Relaxed structures from a DFT study of the reaction O-SiMe3* + Ta(NMe2)5 → O-Ta(NMe2)4* + SiMe3(NMe2) (inhibitor's displacement; following O-H* + SiMe3(NMe2) → O-SiMe3* + HNMe2; the grafted Si is bonded to one O of the surface) on α-cristobalite SiO2(101) with 4.9 single silanols per nm²

They can include metastable forms and reference structures, such as a clean host or a free molecule. Learned potentials proposed many of the starting structures, and made any amorphous part.

A slab (C3H24O64Si33), relaxed in r2SCAN+rVV10 with the first 40 atoms held:
124
Lattice="12.8567 0 0 -2.0524 12.6918 0 0 0 30" pbc="T T F"
H 7.08 2.814 6
H 3.353 5.987 6
H -0.375 9.16 6
H 8.755 12.333 6
H 1.73 0.184 6.474
H 10.859 3.357 6.474
H 7.132 6.53 6.474
H 3.405 9.703 6.474
O 5.86 1.102 7.332
O 2.133 4.275 7.332
O 11.262 7.448 7.332
O 7.535 10.621 7.332
Si 6.589 2.542 7.355
Si 2.862 5.715 7.355
Si -0.866 8.888 7.355
Si 8.264 12.061 7.355
Si 2.254 0.294 7.843
O 9.266 0.518 7.774
Si 11.383 3.467 7.843
O 5.539 3.691 7.774
Si 7.656 6.64 7.843
O 1.812 6.864 7.774
Si 3.929 9.813 7.843
O 10.942 10.037 7.774
O 0 2.816 7.898
O 9.129 5.989 7.898
O 5.402 9.162 7.898
O 1.675 12.335 7.898
Si 5.232 0.017 8.345
O 2.383 1.84 8.29
Si 1.505 3.19 8.345
O 11.512 5.013 8.29
Si 10.634 6.363 8.345
O 7.785 8.186 8.29
Si 6.907 9.536 8.345
O 4.058 11.358 8.29
O 7.806 2.577 8.414
O 4.078 5.75 8.414
O 0.351 8.923 8.414
O 9.48 12.096 8.414
Si 10.774 11.238 8.848
Si 9.108 1.72 8.852
O 10.409 2.676 8.863
Si 5.379 4.894 8.853
O 6.681 5.849 8.863
Si 1.649 8.065 8.853
O 2.953 9.019 8.865
O -0.773 12.186 8.867
O 5.255 0.615 9.845
O 1.536 3.825 9.827
O 10.676 7.013 9.818
O 6.923 10.177 9.825
O 10.516 10.665 10.335
O 8.932 1.154 10.354
O 5.2 4.328 10.356
O 1.447 7.494 10.351
O 0.145 2.104 11.238
O 9.229 5.325 11.205
Si 4.625 0.382 11.312
Si 0.885 3.545 11.272
Si 10.008 6.744 11.255
O 5.484 8.518 11.254
Si 6.275 9.932 11.279
O 1.771 11.667 11.334
O 3.622 1.609 11.635
O -0.165 4.721 11.621
O 8.98 7.936 11.599
O 5.268 11.14 11.639
Si 9.429 1.367 11.882
Si 5.691 4.541 11.886
Si 1.932 7.67 11.886
Si 11.053 10.819 11.85
O -0.337 10.162 11.957
O 10.899 0.743 12.113
O 7.164 3.928 12.121
O 3.413 7.068 12.092
O 9.554 2.932 12.261
O 5.803 6.105 12.273
O 2.026 9.223 12.323
O -1.653 12.37 12.281
O 5.788 0.403 12.434
Si 12.452 1.077 12.373
O 2.047 3.585 12.397
Si 8.711 4.303 12.358
O 11.17 6.749 12.382
Si 4.946 7.471 12.374
O 7.451 9.93 12.389
Si 1.164 10.591 12.382
Si -0.382 5.866 12.748
O 8.378 0.609 12.838
Si 3.384 2.75 12.758
O 4.646 3.756 12.838
O 0.906 6.84 12.825
Si 8.755 9.05 12.754
O 10.039 10.035 12.84
Si 5.086 12.267 12.797
O -0.184 1.762 13.837
O 8.932 5.016 13.81
O 5.086 8.151 13.848
O 1.217 11.233 13.856
H 0.712 1.703 14.196
O 3.056 2.061 14.199
H 9.832 4.966 14.162
O -0.742 5.168 14.176
H 5.982 8.218 14.203
O 8.427 8.319 14.169
H -0.375 4.293 14.344
H 8.702 7.4 14.263
H 4.633 10.695 14.316
O 4.975 11.592 14.261
H 3.593 1.3 14.441
H -0.965 9.14 14.67
H 0.581 8.331 14.958
C -0.087 9.115 15.321
Si 0.768 10.766 15.396
H -1.28 12.141 15.397
C -0.397 12.067 16.038
H 2.115 0.364 16.097
H 2.954 9.837 16.057
H -0.426 8.822 16.318
H 2.918 11.581 16.325
C 2.328 10.665 16.401
H -0.744 11.808 17.042
H 2.109 10.491 17.457

A slab (C8H39N4O64Si32Ta), relaxed in r2SCAN+rVV10 with the first 40 atoms held:
148
Lattice="12.8567 0 0 -2.0524 12.6918 0 0 0 30" pbc="T T F"
H 7.08 2.814 6
H 3.353 5.987 6
H -0.375 9.16 6
H 8.755 12.333 6
H 1.73 0.184 6.474
H 10.859 3.357 6.474
H 7.132 6.53 6.474
H 3.405 9.703 6.474
O 5.86 1.102 7.332
O 2.133 4.275 7.332
O 11.262 7.448 7.332
O 7.535 10.621 7.332
Si 6.589 2.542 7.355
Si 2.862 5.715 7.355
Si -0.866 8.888 7.355
Si 8.264 12.061 7.355
Si 2.254 0.294 7.843
O 9.266 0.518 7.774
Si 11.383 3.467 7.843
O 5.539 3.691 7.774
Si 7.656 6.64 7.843
O 1.812 6.864 7.774
Si 3.929 9.813 7.843
O 10.942 10.037 7.774
O 0 2.816 7.898
O 9.129 5.989 7.898
O 5.402 9.162 7.898
O 1.675 12.335 7.898
Si 5.232 0.017 8.345
O 2.383 1.84 8.29
Si 1.505 3.19 8.345
O 11.512 5.013 8.29
Si 10.634 6.363 8.345
O 7.785 8.186 8.29
Si 6.907 9.536 8.345
O 4.058 11.358 8.29
O 7.806 2.577 8.414
O 4.078 5.75 8.414
O 0.351 8.923 8.414
O 9.48 12.096 8.414
Si 9.106 1.721 8.848
O 10.409 2.675 8.864
Si 5.378 4.891 8.852
O 6.68 5.847 8.864
Si 1.651 8.064 8.858
O 2.952 9.022 8.863
Si 10.775 11.239 8.852
O -0.772 12.187 8.866
O 1.543 3.85 9.813
O 10.673 7.008 9.821
O 6.948 10.191 9.812
O 5.218 0.59 9.864
O 8.903 1.158 10.345
O 5.196 4.306 10.348
O 1.478 7.49 10.361
O 10.53 10.69 10.35
O 0.151 2.118 11.186
Si 0.883 3.564 11.249
O 9.215 5.339 11.221
O 5.45 8.528 11.178
Si 6.25 9.938 11.236
Si 10.005 6.752 11.259
Si 4.613 0.386 11.351
O 1.725 11.695 11.424
O -0.177 4.735 11.595
O 8.984 7.957 11.592
O 5.248 11.155 11.563
O 3.636 1.627 11.701
Si 9.412 1.367 11.866
Si 5.684 4.541 11.876
Si 1.935 7.681 11.907
Si 11.03 10.857 11.88
O -0.374 10.184 12.036
O 10.89 0.753 12.053
O 7.153 3.925 12.131
O 5.814 6.115 12.205
O 3.424 7.11 12.164
Si 12.43 1.12 12.332
O 9.539 2.931 12.258
Si 4.98 7.489 12.337
O 1.999 9.236 12.325
O -1.671 12.412 12.312
O 2.041 3.615 12.373
Si 8.7 4.304 12.365
O 11.165 6.755 12.388
O 7.4 9.929 12.371
O 5.798 0.392 12.457
Si 1.133 10.596 12.458
Si -0.385 5.864 12.741
Si 8.718 9.075 12.731
O 8.382 0.587 12.826
Si 3.367 2.791 12.794
O 0.9 6.842 12.832
O 9.973 10.088 12.839
Si 5.093 12.236 12.767
O 4.634 3.797 12.855
O -0.261 1.889 13.763
O 8.923 5.006 13.822
O 5.281 8.184 13.781
O 1.191 11.148 13.968
H 6.206 8.171 14.07
O 8.349 8.331 14.137
H 0.606 1.805 14.183
H -0.453 4.214 14.242
H 9.827 4.966 14.164
O -0.735 5.134 14.156
H 4.985 10.512 14.192
O 5.003 11.475 14.189
O 2.963 2.193 14.25
H 8.692 7.439 14.269
H -0.465 8.667 14.51
H 3.489 1.524 14.698
H 3.268 9.317 14.836
H 10.708 8.874 15.003
H 2.906 7.61 15.09
H -1.233 12.543 15.181
H 4.923 0.342 15.268
C -1.124 8.772 15.374
C 2.994 8.583 15.592
Ta 1.035 10.786 15.868
H -1.067 7.839 15.953
H 1.104 1.373 16.071
H 6.354 0.136 16.244
C 1.03 0.28 16.162
N 1.738 8.938 16.22
N -0.778 9.94 16.171
C 5.261 0.098 16.28
H 3.826 8.509 16.308
H 1.192 6.952 16.664
N 2.77 11.455 16.654
N 0.218 12.449 16.702
H 0.162 0.075 16.804
H 10.117 10.278 16.873
H 4.909 0.875 16.972
C 1.328 7.922 17.162
C 11.132 10.094 17.253
H 4.621 10.871 17.47
H 0.395 8.201 17.649
C 3.561 10.942 17.75
H 2.612 1.446 17.923
H 2.089 7.775 17.943
H 11.079 9.182 17.867
H -1.44 10.918 17.905
C 2.536 0.351 17.995
H 3.209 9.954 18.045
H 1.411 12.655 18.415
H 3.508 11.596 18.634
H 1.726 0.139 18.71

A slab (C8H39N4O64Si32Ta), relaxed in r2SCAN+rVV10 with the first 40 atoms held:
148
Lattice="12.8567 0 0 -2.0524 12.6918 0 0 0 30" pbc="T T F"
H 7.08 2.814 6
H 3.353 5.987 6
H -0.375 9.16 6
H 8.755 12.333 6
H 1.73 0.184 6.474
H 10.859 3.357 6.474
H 7.132 6.53 6.474
H 3.405 9.703 6.474
O 5.86 1.102 7.332
O 2.133 4.275 7.332
O 11.262 7.448 7.332
O 7.535 10.621 7.332
Si 6.589 2.542 7.355
Si 2.862 5.715 7.355
Si -0.866 8.888 7.355
Si 8.264 12.061 7.355
Si 2.254 0.294 7.843
O 9.266 0.518 7.774
Si 11.383 3.467 7.843
O 5.539 3.691 7.774
Si 7.656 6.64 7.843
O 1.812 6.864 7.774
Si 3.929 9.813 7.843
O 10.942 10.037 7.774
O 0 2.816 7.898
O 9.129 5.989 7.898
O 5.402 9.162 7.898
O 1.675 12.335 7.898
Si 5.232 0.017 8.345
O 2.383 1.84 8.29
Si 1.505 3.19 8.345
O 11.512 5.013 8.29
Si 10.634 6.363 8.345
O 7.785 8.186 8.29
Si 6.907 9.536 8.345
O 4.058 11.358 8.29
O 7.806 2.577 8.414
O 4.078 5.75 8.414
O 0.351 8.923 8.414
O 9.48 12.096 8.414
Si 9.1 1.72 8.843
Si 5.38 4.893 8.849
O 10.41 2.667 8.867
O 6.68 5.85 8.862
Si 1.651 8.065 8.858
O 2.952 9.022 8.863
Si 10.776 11.24 8.853
O -0.773 12.189 8.866
O 1.553 3.81 9.835
O 10.681 7.006 9.822
O 6.96 10.196 9.809
O 5.221 0.597 9.859
O 8.836 1.149 10.326
O 5.214 4.307 10.343
O 1.48 7.493 10.363
O 10.541 10.696 10.357
O 9.273 5.295 11.218
O 5.462 8.523 11.155
Si 6.263 9.929 11.23
Si 4.625 0.389 11.349
O 0.149 2.121 11.259
Si 0.925 3.545 11.294
Si 10.029 6.725 11.264
O 1.732 11.698 11.41
O -0.117 4.737 11.627
O 8.987 7.909 11.605
O 5.258 11.138 11.566
O 3.648 1.624 11.713
Si 9.391 1.32 11.83
O 10.86 0.656 11.909
Si 5.716 4.553 11.864
Si 1.955 7.69 11.903
Si 11.031 10.846 11.892
O 7.182 3.924 12.113
O 3.442 7.109 12.145
O -0.363 10.199 12.051
O 9.554 2.875 12.244
O 5.853 6.129 12.187
Si 12.358 1.088 12.316
Si 4.998 7.488 12.32
O 2.019 9.246 12.316
O 5.815 0.384 12.445
O 2.071 3.564 12.429
Si 8.736 4.264 12.356
O 11.192 6.746 12.389
O 7.414 9.904 12.365
O -1.712 12.396 12.364
Si 1.153 10.605 12.456
Si 8.725 9.04 12.732
O 8.397 0.548 12.833
Si 3.438 2.779 12.832
O 4.656 3.84 12.839
Si -0.349 5.875 12.756
O 0.926 6.865 12.845
O 9.986 10.045 12.837
Si 5.091 12.214 12.772
O 12.395 1.893 13.737
O 8.969 4.953 13.817
O 5.289 8.191 13.762
O 1.228 11.17 13.96
H 9.88 4.933 14.143
H 6.209 8.16 14.068
O 8.349 8.312 14.145
O -0.701 5.16 14.18
H 5.001 10.482 14.183
O 4.978 11.446 14.188
O 3.345 2.201 14.335
H -0.335 4.277 14.306
H 8.699 7.425 14.292
H 3.024 1.313 14.519
H 12.145 1.412 14.529
H -0.527 8.661 14.599
H 3.251 9.358 14.809
H 2.893 7.646 15.03
H -1.125 12.558 14.966
H 10.659 8.988 15.077
C -1.182 8.842 15.454
H 4.896 0.506 15.595
C 2.974 8.609 15.55
H 1.166 1.438 15.764
C 1.083 0.355 15.93
Ta 1.06 10.826 15.865
H -1.184 7.933 16.073
N 1.713 8.951 16.178
N -0.769 10.021 16.201
H 3.8 8.526 16.271
H 4.371 12.674 16.294
C 5.349 0.069 16.485
H 0.185 0.184 16.546
H 1.12 6.966 16.563
N 0.24 12.555 16.563
N 2.747 11.444 16.774
H 10.142 10.439 16.905
C 1.298 7.913 17.092
H 5.207 0.772 17.317
C 11.16 10.264 17.283
H 2.694 1.636 17.636
H 0.386 8.2 17.613
H 4.525 10.758 17.668
C 2.515 0.566 17.809
H 2.074 7.716 17.846
C 3.451 10.844 17.885
H -1.388 11.123 17.876
H 11.097 9.394 17.956
H 3.058 9.852 18.104
H 3.371 0.149 18.337
H 1.638 0.49 18.471
H 3.36 11.453 18.797

A slab (C8H39N4O64Si32Ta), relaxed in r2SCAN+rVV10 with the first 40 atoms held:
148
Lattice="12.8567 0 0 -2.0524 12.6918 0 0 0 30" pbc="T T F"
H 7.08 2.814 6
H 3.353 5.987 6
H -0.375 9.16 6
H 8.755 12.333 6
H 1.73 0.184 6.474
H 10.859 3.357 6.474
H 7.132 6.53 6.474
H 3.405 9.703 6.474
O 5.86 1.102 7.332
O 2.133 4.275 7.332
O 11.262 7.448 7.332
O 7.535 10.621 7.332
Si 6.589 2.542 7.355
Si 2.862 5.715 7.355
Si -0.866 8.888 7.355
Si 8.264 12.061 7.355
Si 2.254 0.294 7.843
O 9.266 0.518 7.774
Si 11.383 3.467 7.843
O 5.539 3.691 7.774
Si 7.656 6.64 7.843
O 1.812 6.864 7.774
Si 3.929 9.813 7.843
O 10.942 10.037 7.774
O 0 2.816 7.898
O 9.129 5.989 7.898
O 5.402 9.162 7.898
O 1.675 12.335 7.898
Si 5.232 0.017 8.345
O 2.383 1.84 8.29
Si 1.505 3.19 8.345
O 11.512 5.013 8.29
Si 10.634 6.363 8.345
O 7.785 8.186 8.29
Si 6.907 9.536 8.345
O 4.058 11.358 8.29
O 7.806 2.577 8.414
O 4.078 5.75 8.414
O 0.351 8.923 8.414
O 9.48 12.096 8.414
Si 9.1 1.72 8.845
Si 5.379 4.892 8.847
O 10.41 2.668 8.867
O 6.681 5.848 8.863
Si 1.653 8.066 8.855
O 2.953 9.022 8.864
Si 10.775 11.24 8.855
O -0.773 12.188 8.865
O 1.557 3.815 9.833
O 10.685 6.984 9.833
O 6.964 10.198 9.808
O 5.222 0.596 9.859
O 8.829 1.166 10.332
O 5.193 4.304 10.337
O 1.488 7.489 10.359
O 10.544 10.694 10.358
O 5.505 8.492 11.15
O 0.165 2.092 11.233
O 9.27 5.261 11.22
Si 6.284 9.911 11.233
Si 0.931 3.518 11.285
Si 10.038 6.685 11.275
Si 4.639 0.378 11.354
O 1.755 11.682 11.411
O -0.127 4.696 11.637
O 9.008 7.872 11.635
O 5.263 11.101 11.584
O 3.654 1.604 11.725
Si 9.408 1.302 11.832
O 10.88 0.651 11.863
Si 5.714 4.525 11.852
Si 1.986 7.685 11.89
Si 11.045 10.838 11.892
O -0.346 10.188 12.031
O 7.176 3.869 12.06
O 3.471 7.099 12.126
O 5.875 6.096 12.193
Si 12.37 1.072 12.317
O 9.566 2.854 12.286
Si 8.717 4.228 12.346
Si 5.03 7.464 12.314
O 2.037 9.233 12.32
O 5.838 0.374 12.438
O 2.073 3.544 12.425
O 11.199 6.666 12.408
O 7.442 9.889 12.359
O -1.7 12.383 12.372
Si 1.165 10.592 12.454
Si 8.747 9.024 12.742
O 8.421 0.515 12.829
Si 3.439 2.763 12.839
O 4.661 3.82 12.84
Si -0.306 5.851 12.753
O 0.964 6.843 12.831
O 10.013 10.02 12.837
Si 5.106 12.195 12.776
O 12.4 1.757 13.787
O 8.883 4.938 13.81
O 5.312 8.166 13.758
H 12.212 2.698 13.869
O 1.227 11.148 13.96
H 6.231 8.146 14.066
O -0.548 5.119 14.199
O 8.362 8.312 14.161
H 5.016 10.478 14.203
O 4.98 11.441 14.199
O 3.353 2.204 14.35
H 9.717 4.788 14.266
H 8.699 7.42 14.305
H 2.884 1.393 14.568
H -0.45 8.596 14.616
H 3.279 9.348 14.812
H 0.129 5.232 14.87
H 10.718 8.916 15.036
H -1.157 12.527 14.986
H 2.94 7.635 15.053
C -1.134 8.781 15.447
H 4.84 0.504 15.564
C 3.011 8.606 15.563
H 1.119 1.393 15.794
Ta 1.06 10.815 15.866
C 1.059 0.309 15.954
H -1.154 7.877 16.077
H 6.39 0.024 16.249
N 1.748 8.942 16.188
N -0.751 9.967 16.196
H 3.841 8.538 16.282
C 5.316 0.084 16.45
H 0.163 0.13 16.565
H 1.2 6.951 16.61
N 0.223 12.514 16.584
N 2.751 11.447 16.754
H 10.144 10.365 16.867
C 1.349 7.918 17.118
H 5.163 0.787 17.281
C 11.155 10.197 17.262
H 0.425 8.192 17.625
H 4.56 10.794 17.609
H 2.649 1.587 17.676
C 2.494 0.511 17.837
H 2.121 7.747 17.884
H 11.093 9.326 17.934
C 3.491 10.867 17.852
H -1.413 11.059 17.861
H 3.117 9.872 18.091
H 3.362 0.107 18.355
H 1.622 0.41 18.503
H 3.414 11.485 18.76

A slab (C8H39N4O64Si32Ta), relaxed in r2SCAN+rVV10 with the first 40 atoms held:
148
Lattice="12.8567 0 0 -2.0524 12.6918 0 0 0 30" pbc="T T F"
H 7.08 2.814 6
H 3.353 5.987 6
H -0.375 9.16 6
H 8.755 12.333 6
H 1.73 0.184 6.474
H 10.859 3.357 6.474
H 7.132 6.53 6.474
H 3.405 9.703 6.474
O 5.86 1.102 7.332
O 2.133 4.275 7.332
O 11.262 7.448 7.332
O 7.535 10.621 7.332
Si 6.589 2.542 7.355
Si 2.862 5.715 7.355
Si -0.866 8.888 7.355
Si 8.264 12.061 7.355
Si 2.254 0.294 7.843
O 9.266 0.518 7.774
Si 11.383 3.467 7.843
O 5.539 3.691 7.774
Si 7.656 6.64 7.843
O 1.812 6.864 7.774
Si 3.929 9.813 7.843
O 10.942 10.037 7.774
O 0 2.816 7.898
O 9.129 5.989 7.898
O 5.402 9.162 7.898
O 1.675 12.335 7.898
Si 5.232 0.017 8.345
O 2.383 1.84 8.29
Si 1.505 3.19 8.345
O 11.512 5.013 8.29
Si 10.634 6.363 8.345
O 7.785 8.186 8.29
Si 6.907 9.536 8.345
O 4.058 11.358 8.29
O 7.806 2.577 8.414
O 4.078 5.75 8.414
O 0.351 8.923 8.414
O 9.48 12.096 8.414
Si 9.11 1.723 8.849
O 10.408 2.681 8.863
Si 5.375 4.89 8.859
O 6.68 5.844 8.864
Si 1.65 8.065 8.859
O 2.954 9.019 8.863
Si 10.778 11.239 8.852
O -0.774 12.191 8.865
O 1.518 3.882 9.793
O 10.673 7.011 9.819
O 6.944 10.178 9.818
O 5.213 0.586 9.863
O 10.548 10.682 10.35
O 8.952 1.166 10.356
O 5.179 4.319 10.362
O 1.465 7.509 10.367
O 0.137 2.169 11.202
Si 0.862 3.621 11.233
O 9.154 5.379 11.207
Si 9.97 6.778 11.242
O 5.414 8.547 11.205
Si 6.228 9.95 11.236
Si 4.589 0.403 11.347
O 1.689 11.725 11.446
O 8.957 7.998 11.541
O 5.25 11.192 11.539
O -0.202 4.79 11.578
O 3.623 1.663 11.657
Si 9.42 1.416 11.886
Si 5.635 4.547 11.903
Si 1.897 7.732 11.916
Si 11.028 10.875 11.884
O -0.388 10.211 12.11
O 10.897 0.836 12.172
O 7.113 3.954 12.163
O 5.751 6.125 12.238
O 3.375 7.137 12.194
O 9.51 2.987 12.253
O 2.044 3.7 12.321
O 1.981 9.281 12.33
O -1.689 12.437 12.283
O 5.784 0.413 12.447
Si 12.46 1.168 12.369
Si 8.658 4.349 12.363
O 11.107 6.777 12.395
Si 4.93 7.508 12.36
O 7.367 9.94 12.386
Si 1.122 10.647 12.531
Si -0.423 5.908 12.731
Si 8.698 9.088 12.707
Si 5.09 12.274 12.74
O 8.367 0.635 12.82
Si 3.312 2.794 12.774
O 0.843 6.906 12.837
O 9.942 10.113 12.827
O 4.601 3.78 12.886
O -0.107 1.901 13.8
O 8.9 5.068 13.814
O 5.229 8.207 13.807
H 0.843 1.982 14.021
O 1.219 11.201 14.024
H 9.811 5.025 14.138
O -0.767 5.166 14.144
H 6.154 8.184 14.093
O 8.372 8.306 14.105
H 5.047 10.531 14.142
O 2.777 2.157 14.155
H -0.444 4.261 14.246
H 8.65 7.382 14.163
O 5.03 11.495 14.16
H 3.089 9.881 14.63
H 3.107 1.372 14.694
H 10.007 11.72 14.806
H 2.77 8.188 15.022
H 10.527 9.223 15.012
H 3.27 12.467 15.148
H 5.211 1.527 15.348
C 2.933 9.186 15.447
H 0.27 0.152 15.65
C 10.631 11.846 15.697
C 4.97 0.56 15.813
N -1.198 10.827 15.762
H -0.898 8.754 15.936
C 11.141 9.474 15.877
N 3.531 0.432 16.048
Ta 0.698 11.216 15.989
H 3.847 9.134 16.053
N 1.8 9.591 16.261
H 9.974 11.805 16.576
H 3.277 2.429 16.66
H 5.537 0.501 16.752
H 10.517 9.366 16.775
H 1.381 7.624 16.862
C 3.079 1.416 17.028
H 2.005 1.326 17.201
C 1.584 8.607 17.309
H 2.478 8.498 17.938
H 0.741 8.878 17.941
H 3.593 1.299 17.989
N 0.409 11.313 17.995
H -1.658 11.005 18.187
H 2.472 11.656 18.279
C -0.774 11.13 18.805
C 1.566 11.469 18.859
H -0.682 10.246 19.456
H 1.734 10.562 19.458
H -0.937 11.991 19.469
H 1.432 12.298 19.566

A slab (C8H39N4O64Si32Ta), relaxed in r2SCAN+rVV10 with the first 40 atoms held:
148
Lattice="12.8567 0 0 -2.0524 12.6918 0 0 0 30" pbc="T T F"
H 7.08 2.814 6
H 3.353 5.987 6
H -0.375 9.16 6
H 8.755 12.333 6
H 1.73 0.184 6.474
H 10.859 3.357 6.474
H 7.132 6.53 6.474
H 3.405 9.703 6.474
O 5.86 1.102 7.332
O 2.133 4.275 7.332
O 11.262 7.448 7.332
O 7.535 10.621 7.332
Si 6.589 2.542 7.355
Si 2.862 5.715 7.355
Si -0.866 8.888 7.355
Si 8.264 12.061 7.355
Si 2.254 0.294 7.843
O 9.266 0.518 7.774
Si 11.383 3.467 7.843
O 5.539 3.691 7.774
Si 7.656 6.64 7.843
O 1.812 6.864 7.774
Si 3.929 9.813 7.843
O 10.942 10.037 7.774
O 0 2.816 7.898
O 9.129 5.989 7.898
O 5.402 9.162 7.898
O 1.675 12.335 7.898
Si 5.232 0.017 8.345
O 2.383 1.84 8.29
Si 1.505 3.19 8.345
O 11.512 5.013 8.29
Si 10.634 6.363 8.345
O 7.785 8.186 8.29
Si 6.907 9.536 8.345
O 4.058 11.358 8.29
O 7.806 2.577 8.414
O 4.078 5.75 8.414
O 0.351 8.923 8.414
O 9.48 12.096 8.414
Si 10.781 11.24 8.848
Si 9.107 1.718 8.856
O 10.406 2.677 8.863
Si 5.375 4.891 8.855
O 6.68 5.845 8.866
Si 1.651 8.066 8.852
O 2.953 9.02 8.864
O -0.775 12.196 8.862
O 5.248 0.622 9.845
O 1.516 3.874 9.798
O 10.63 6.995 9.833
O 6.952 10.18 9.818
O 10.591 10.671 10.344
O 8.936 1.14 10.355
O 5.166 4.319 10.355
O 1.461 7.495 10.353
O 0.071 2.214 11.22
Si 0.842 3.637 11.233
O 5.444 8.549 11.224
Si 6.258 9.954 11.248
Si 4.6 0.411 11.308
O 9.187 5.384 11.321
Si 9.978 6.797 11.295
O 1.719 11.718 11.337
O 5.246 11.174 11.545
O 3.611 1.655 11.614
O -0.182 4.835 11.576
O 8.981 8.023 11.629
Si 9.4 1.361 11.894
Si 5.647 4.53 11.888
Si 1.937 7.718 11.884
Si 11.079 10.913 11.868
O 7.112 3.905 12.117
O 3.41 7.107 12.136
O -0.333 10.255 12.13
O 10.884 0.781 12.16
O -1.635 12.485 12.215
O 9.494 2.932 12.253
O 2.03 3.686 12.323
O 5.769 6.098 12.253
O 2.036 9.276 12.281
O 5.76 0.403 12.442
Si 12.434 1.164 12.361
Si 8.649 4.299 12.405
O 11.159 6.823 12.404
Si 4.964 7.488 12.353
O 7.391 9.947 12.398
Si 1.204 10.661 12.461
Si 3.313 2.791 12.725
Si -0.387 5.941 12.744
O 8.359 0.561 12.838
O 0.891 6.931 12.844
Si 8.756 9.158 12.772
O 9.991 10.198 12.827
Si 5.048 12.234 12.763
O 4.602 3.763 12.866
O -0.154 1.846 13.822
O 5.329 8.099 13.822
O 8.778 4.906 13.905
H 5.3 9.057 13.937
O 1.432 11.248 13.931
H 0.786 1.895 14.065
O 2.81 2.126 14.117
H -0.445 4.27 14.232
H 9.664 5.128 14.213
O -0.691 5.2 14.162
O 4.949 11.431 14.162
O 8.654 8.517 14.256
H 7.906 7.931 14.412
H 4.132 11.004 14.536
H 3.234 1.365 14.56
H 0.111 8.921 14.628
H 2.188 8.636 14.659
H 11.259 9.356 14.667
C -0.697 9.256 15.277
H 5.767 0.339 15.421
H 5.158 1.995 15.409
H 3.674 8.148 15.458
C 2.765 8.743 15.575
N 3.105 10.151 15.811
N -0.374 10.516 15.929
H 10.541 11.321 15.931
C 5.162 1.057 15.978
H -0.881 8.468 16.021
Ta 1.421 11.302 15.953
N 3.799 0.56 16.178
H 2.192 8.312 16.411
H 2.975 2.462 16.536
H 5.029 9.787 16.567
C -1.517 11.062 16.636
H 5.656 1.254 16.938
C 4.085 10.246 16.887
C 2.996 1.467 16.989
H 1.969 1.109 17.059
H 4.3 11.289 17.13
H -1.238 11.957 17.194
H 10.934 10.333 17.349
H 3.746 9.74 17.8
H 3.402 1.557 18.002
H 0.165 9.367 18.006
N 1.378 11.09 17.984
H 2.727 12.644 18.466
C 0.743 9.988 18.687
C 2.151 11.856 18.947
H 1.49 9.348 19.18
H 0.073 10.357 19.478
H 2.858 11.216 19.492
H 1.496 12.317 19.7
